Calculated properties

We ran Meep, on r2SCAN with the gap of HSE06 on NbO₄Sc [#109] and found that its efficiency of one zone of a flat lens at a wavelength of 365 nm is 83 %. We ran Meep, on r2SCAN with the gap of HSE06 on Li2Ga2Nb2O9 [P-3c1] and found that its efficiency of one zone of a flat lens at a wavelength of 365 nm is 76 %.